First-principles data

The neutral W vacancy in Li2W5S12 (space group P2, #3) was studied in r2SCAN+rVV10, where its change in net spin moment caused by a single vacancy equals 0.00 μB. Hg3Bi4Sb2 (space group P-1, #2) was studied in r2SCAN+rVV10, where its elastic shear modulus equals 10 GPa and its Young's modulus equals 27 GPa.